* CdAl2O4 (space group Imma), +4.5% biaxial strain in the (001) plane, other dimensions held: DSH theoretical direct band gap 4.648 eV